When a neutral arsenic antisite on the gallium site (AsGa) in InGaNAs [R3m] (supercell size: 28 atoms, reference: pure elements) is calculated with r2SCAN (remark: doubtful: it includes the strain energy of another functional's geometry), the defect formation energy is 2.37 eV.
We ran SevenNet-0 (machine-learned potential) on a neutral indium antisite on the gallium site (InGa) in InGaAlSb3 [Imm2] (supercell size: 30 atoms, reference: pure elements) and found that its defect formation energy is 0.08 eV.
We ran PET-OMat-S (machine-learned potential) on a neutral vacant oxygen site (VO) in α-quartz SiO2 [P3121] (Si-rich environment, 27 atoms per supercell) and found that its defect formation energy is 1.12 eV.
We ran LAK on a neutral vacant selenium site (VSe) (site 3 of 5) in Pb5Sn3Se8 [P2/m] (supercell size: 32 atoms, reference: pure elements) (remark: doubtful: it includes the strain energy of another functional's geometry) and found that its defect formation energy is 1.83 eV.
We ran PBE+D3(BJ) on a neutral vacant aluminum site (VAl) (site 5 of 5) in GaAl5N6 [Cm] (supercell size: 36 atoms, reference: pure elements) (remark: doubtful: it includes the strain energy of another functional's geometry) and found that its defect formation energy is 9.49 eV.
We ran PET-MAD-S 1.6 (machine-learned potential) on a neutral vacant magnesium site (VMg) in half-Heusler MgAuSn [F-43m] (supercell size: 24 atoms, reference: pure elements) and found that its defect formation energy is 1.92 eV.
When a neutral carbon interstitial defect (C(i)) in ordered Ta0.5Nb0.5S2 [P-6m2] (supercell size: 24 atoms, reference: pure elements) is calculated with rVV10, the defect formation energy is 3.13 eV.
When a neutral vacant silicon site (VSi) in HfSiC2 [R3m] (supercell size: 28 atoms, reference: pure elements) is calculated with r2SCAN (remark: doubtful: it includes the strain energy of another functional's geometry), the defect formation energy is 6.52 eV.
We ran RPBE on a neutral gold antisite on the tin site (AuSn) in Au2In3Sn [R3m] (supercell size: 24 atoms, reference: pure elements) (remark: doubtful: it includes the strain energy of another functional's geometry) and found that its defect formation energy is -0.14 eV.
When a neutral vacant zinc site (VZn) in rock-salt ZnO (Zn-rich environment, 32 atoms per supercell) is calculated with MACE-MPA-0 (machine-learned potential), the defect formation energy is 2.86 eV.
We ran revPBE on a neutral vacant tin site (VSn) in HfSnSi2O8 [I-4m2] (supercell size: 48 atoms, reference: pure elements) (remark: doubtful: it includes the strain energy of another functional's geometry) and found that its defect formation energy is 10.74 eV.
When a neutral P vacancy (site 4 of 5) in Ga4Al2P5Sb [P1] (24-atom cell, from the pure elements) is calculated with PET-OMat-S (machine-learned potential), the defect formation energy is 2.90 eV.
When a neutral vacant copper site (VCu) (next to 3 S) in Cu2FeSSe2 [P3m1] (supercell size: 36 atoms, reference: pure elements) is calculated with PBEsol, the defect formation energy is 0.94 eV.
We ran PBE+D3(BJ) on a neutral selenium interstitial (Se(i)) in ordered CuSe0.5Te0.5 [Pmm2] (supercell size: 32 atoms, reference: pure elements) (remark: doubtful) and found that its defect formation energy is 1.87 eV.
When a neutral In vacancy (site 2 of 2) in In2Ga3AlSb6 [P3m1] (36-atom cell, from the pure elements) is calculated with LDA, the defect formation energy is 1.65 eV.
When a neutral phosphorus antisite on the arsenic site (PAs) (site 2 of 2) in ordered AlP0.6As0.4 [R3m] (supercell size: 30 atoms, reference: pure elements) is calculated with MACE-MPA-0 (machine-learned potential), the defect formation energy is -0.36 eV.
We ran revPBE+D3(BJ) on a neutral Li interstitial in KNaBr2F8 [I422] (24-atom cell, from the pure elements) (remark: doubtful: it includes the strain energy of another functional's geometry) and found that its defect formation energy is -2.52 eV.
When a neutral vacant germanium site (VGe) in ordered Ge0.5Si0.5C [P-6m2] (supercell size: 36 atoms, reference: pure elements) is calculated with rVV10, the defect formation energy is 6.98 eV.
When a neutral vacant gallium site (VGa) in zinc-blende GaSb (Sb-rich environment, 32 atoms per supercell) is calculated with PBE (remark: doubtful), the defect formation energy is 1.27 eV.
We ran PBEsol on a neutral vacant tin site (VSn) (site 2 of 2) in ordered Sn0.75Ge0.25O2 [Immm] (supercell size: 24 atoms, reference: pure elements) and found that its defect formation energy is 11.98 eV.
When a neutral Te vacancy (site 2 of 2) in SnGe2SeTe2 [Cm] (24-atom cell, from the pure elements) is calculated with r2SCAN, the defect formation energy is 1.96 eV.
We ran PBE on a neutral tellurium antisite on the cadmium site (TeCd) (site 2 of 3) in ordered Mg0.2Cd0.6Hg0.2Te [Imm2] (supercell size: 30 atoms, reference: pure elements) and found that its defect formation energy is 2.06 eV.
When a neutral vacant sulfur site (Va(S)) (next to 4 Sc and 1 V) in ScVSi2S2 [P4mm] (supercell size: 24 atoms, reference: pure elements) is calculated with PBE, the defect formation energy is 2.56 eV.
When a neutral sulfur interstitial (S(i)) in ordered Hg0.5Zn0.5S [P3m1] (supercell size: 36 atoms, reference: pure elements) is calculated with PBEsol, the defect formation energy is 1.25 eV.
We ran PBE on a neutral N vacancy (site 3 of 4) in GaAl5N4As2 [P3m1] (36-atom cell, from the pure elements) and found that its defect formation energy is 1.69 eV.
When a neutral Te vacancy (next to 6 Pb) in Pb5CdTe6 [P-1] (24-atom cell, from the pure elements) is calculated with PET-OMAD-S (machine-learned potential), the defect formation energy is 1.78 eV.
We ran r2SCAN on a neutral Sn vacancy in SnSi7 [P-43m] (64-atom cell, Sn-rich) and found that its defect formation energy is 3.42 eV.
We ran MACE-MPA-0 (machine-learned potential) on a neutral vacant oxygen site (VO) (4-fold site) in HfZr2SiO8 [I-4] (supercell size: 24 atoms, reference: pure elements) and found that its defect formation energy is 5.63 eV.
When a neutral N vacancy in rock-salt InN [Fm-3m] (32-atom cell, In-rich) is calculated with PBE+D3(BJ) (remark: doubtful: it includes the strain energy of another functional's geometry), the defect formation energy is 1.54 eV.
When a neutral Ca vacancy in CaBe2Ge2 [P4/nmm] (30-atom cell, from the pure elements) is calculated with PBE, the defect formation energy is 2.83 eV.
We ran PBE on a neutral vacant lead site (VPb) (next to 3 C) in a sheet of Pb3Si2C3 (supercell size: 32 atoms, reference: pure elements) and found that its defect formation energy is 0.78 eV.
When a neutral vacant ruthenium site (VRu) in L21 NbRu2Al (supercell size: 32 atoms, reference: pure elements) is calculated with r2SCAN, the defect formation energy is 2.88 eV.